{"compound": "WMo₁₁", "space_group": "Immm, No. 71", "system": "neutral Mo monovacancy (V_{Mo}) (site 5 of 5), 24-atom simulation cell", "method": "PBEsol", "electronic DOS in a window of about ±0.4 eV centered on the Fermi energy [states/eV per atom]": 0.680}
{"compound": "Pd12In3Sb", "space_group": "P4/mmm", "system": "neutral Sb-on-In antisite (site 1 of 2), 32-atom cell", "method": "PBEsol", "electronic DOS in a window of about ±0.4 eV centered on the Fermi energy [states/eV per atom]": 0.565}
{"compound": "CrIr₂Rh", "space_group": "Amm2, No. 38", "system": "neutral H interstitial (Hᵢ), 32-atom simulation cell", "method": "PBEsol", "electronic DOS in a window of about ±0.4 eV centered on the Fermi energy [states/eV per atom]": 0.886, "spin polarization around the Fermi energy [%]": 16.25, "total spin magnetic moment of the cell [μB]": 3.208, "highest spin moment of any atom [μB]": 0.696}
{"compound": "La₈As₃PSe₄", "space_group": "R3̄m, No. 166", "system": "Cl substitutional on Se (Cl_{Se}) (site 1 of 2), 1 in every 8 substituted", "method": "r²SCAN", "electronic DOS in a window of about ±0.4 eV centered on the Fermi energy [states/eV per atom]": 0.440}
{"compound": "Ge5Si2C", "space_group": "Cmm2", "system": "neutral C vacancy, 32-atom cell", "method": "PBEsol", "remark": "doubtful: a label or description may not fit the structure that was computed", "electronic DOS in a window of about ±0.4 eV centered on the Fermi energy [states/eV per atom]": 0.223}
{"compound": "CsCl-type RhIn", "space_group": "Pm-3m", "system": "Ni substituting for Rh, 6.25% Ni", "method": "optB88-vdW", "electronic DOS in a window of about ±0.4 eV centered on the Fermi energy [states/eV per atom]": 0.533}
{"compound": "Ti3WAl2", "space_group": "P4/mmm", "method": "optB88-vdW", "electronic DOS in a window of about ±0.4 eV centered on the Fermi energy [states/eV per atom]": 0.755}
{"compound": "UCoAl", "space_group": "P6̄2m, No. 189", "system": "Si substitutional on Al (Si_{Al}), 1 in every 9 substituted", "method": "LDA", "electronic DOS in a window of about ±0.4 eV centered on the Fermi energy [states/eV per atom]": 1.702, "spin polarization around the Fermi energy [%]": 30.21, "total spin magnetic moment of the cell [μB]": 8.177, "highest spin moment of any atom [μB]": 0.964}
{"compound": "HfRu₂Si₂", "space_group": "I4/mmm, No. 139", "method": "PBEsol", "electronic DOS in a window of about ±0.4 eV centered on the Fermi energy [states/eV per atom]": 0.412}
{"compound": "Hf₄Co₇Ge₆", "space_group": "Im3̄m, No. 229", "system": "Pt substitutional on Ge (Pt_{Ge}), 1 in every 12 substituted", "method": "HSE06", "electronic DOS in a window of about ±0.4 eV centered on the Fermi energy [states/eV per atom]": 0.195}
{"compound": "Y₂Ga₃Al₃", "space_group": "Pmmm, No. 47", "system": "neutral Ga on the Y site (Ga_{Y}), 32-atom simulation cell", "method": "r²SCAN", "electronic DOS in a window of about ±0.4 eV centered on the Fermi energy [states/eV per atom]": 0.366}
{"compound": "CuPS", "space_group": "Pnma, No. 62", "system": "Te substitutional on P (Te_{P}), 1 in every 8 substituted", "method": "HSE06", "electronic DOS in a window of about ±0.4 eV centered on the Fermi energy [states/eV per atom]": 0.083}
{"compound": "Mn₂Fe₄Ga₂C", "space_group": "P4/mmm, No. 123", "system": "Pb substitutional on Ga (Pb_{Ga}), 12.5% Pb-doped", "method": "r2SCAN+rVV10", "electronic DOS in a window of about ±0.4 eV centered on the Fermi energy [states/eV per atom]": 0.565, "spin polarization around the Fermi energy [%]": -32.21, "total spin magnetic moment of the cell [μB]": 65.81, "highest spin moment of any atom [μB]": 3.075}
{"compound": "Ag₅In₃", "space_group": "P3m1, No. 156", "system": "neutral Ag monovacancy (V_{Ag}) (site 2 of 5), 32-atom simulation cell", "method": "r2SCAN+rVV10", "electronic DOS in a window of about ±0.4 eV centered on the Fermi energy [states/eV per atom]": 0.323}
{"compound": "Al₈C₃N₄", "space_group": "R3̄m, No. 166", "system": "Si substitutional on C (Si_{C}) (6-fold site), 1 in every 9 substituted", "method": "HSE06", "electronic DOS in a window of about ±0.4 eV centered on the Fermi energy [states/eV per atom]": 0.080}
{"compound": "Sc₈FeRu₃Pd₄", "space_group": "I4/mmm, No. 139", "method": "TM", "remark": "doubtful", "electronic DOS in a window of about ±0.4 eV centered on the Fermi energy [states/eV per atom]": 0.356}
{"compound": "CoNiMn₂", "space_group": "P4/mmm, No. 123", "method": "revTPSS", "electronic DOS in a window of about ±0.4 eV centered on the Fermi energy [states/eV per atom]": 0.586, "spin polarization around the Fermi energy [%]": 48.93, "highest spin moment of any atom [μB]": 3.362}
{"compound": "Ag2Cu5Al5", "space_group": "P3m1", "system": "Au substituting for Ag (next to 9 Ag and 3 Cu), 1 in 8", "method": "mTASK", "electronic DOS in a window of about ±0.4 eV centered on the Fermi energy [states/eV per atom]": 0.269}
{"compound": "Pt", "space_group": "P63/mmc", "system": "(0001) surface, 11.5 Å film", "method": "r²SCAN", "electronic DOS in a window of about ±0.4 eV centered on the Fermi energy [states/eV per atom]": 1.587}
{"compound": "ScPt₆Al", "space_group": "P4/mmm, No. 123", "system": "Ag substitutional on Pt (Ag_{Pt}) (next to 4 Al and 8 Pt), 1 in every 24 substituted", "method": "r2SCAN+SOC", "electronic DOS in a window of about ±0.4 eV centered on the Fermi energy [states/eV per atom]": 0.522}
{"compound": "A15 Cr₃Ir", "system": "W substitutional on Ir (W_{Ir}), 1 in every 8 substituted", "method": "PBEsol", "electronic DOS in a window of about ±0.4 eV centered on the Fermi energy [states/eV per atom]": 1.279}
{"compound": "W₇Mo", "space_group": "Im3̄m, No. 229", "method": "HSE06", "electronic DOS in a window of about ±0.4 eV centered on the Fermi energy [states/eV per atom]": 0.335}
{"compound": "La₃Ir₇Pd₂", "space_group": "C2/m, No. 12", "method": "PBEsol", "electronic DOS in a window of about ±0.4 eV centered on the Fermi energy [states/eV per atom]": 0.827}
{"compound": "Hf3Si2", "space_group": "P4/mbm", "system": "Er substituting for Hf (4-fold site), 8.33% Er", "method": "HSE12s", "electronic DOS in a window of about ±0.4 eV centered on the Fermi energy [states/eV per atom]": 0.569, "spin polarization around the Fermi energy [%]": -4.80, "total spin magnetic moment of the cell [μB]": 3.839, "highest spin moment of any atom [μB]": 3.098}
{"compound": "La₃Co₂Ge₄", "space_group": "C2/m, No. 12", "system": "Bi substitutional on Ge (Bi_{Ge}) (3-fold site), 1 in every 12 substituted", "method": "HSE06", "electronic DOS in a window of about ±0.4 eV centered on the Fermi energy [states/eV per atom]": 0.403}
{"compound": "HfPdCuGa", "space_group": "F4̄3m, No. 216", "system": "Zr substitutional on Hf (Zr_{Hf}), 1 in every 8 substituted", "method": "HSE06", "electronic DOS in a window of about ±0.4 eV centered on the Fermi energy [states/eV per atom]": 0.275}
{"compound": "HfZrCN", "space_group": "P3m1, No. 156", "method": "HSE06", "electronic DOS in a window of about ±0.4 eV centered on the Fermi energy [states/eV per atom]": 0.203}
{"compound": "Ir₂CoAl₄", "space_group": "R3̄m, No. 166", "method": "PBEsol", "electronic DOS in a window of about ±0.4 eV centered on the Fermi energy [states/eV per atom]": 0.541}
{"compound": "D022 niobium trialuminide", "method": "OFR2", "electronic DOS in a window of about ±0.4 eV centered on the Fermi energy [states/eV per atom]": 0.175}
{"compound": "Ti₅V₃Al₂N₆", "space_group": "P3m1, No. 156", "system": "Hf substitutional on Ti (Hf_{Ti}) (site 3 of 5), 5% Hf-doped", "method": "vdW-DF", "electronic DOS in a window of about ±0.4 eV centered on the Fermi energy [states/eV per atom]": 0.534}
{"compound": "Ta2CrSe4Te2", "space_group": "P3m1", "method": "r2SCAN+rVV10", "remark": "not the ground state; doubtful", "electronic DOS in a window of about ±0.4 eV centered on the Fermi energy [states/eV per atom]": 0.615}
{"compound": "SnGe₂Si₄", "space_group": "P1, No. 1", "system": "Sb substitutional on Sn (Sb_{Sn}) (next to 1 Ge, 1 Si and 2 Sn), 1 in every 4 substituted", "method": "mBEEF", "electronic DOS in a window of about ±0.4 eV centered on the Fermi energy [states/eV per atom]": 0.202}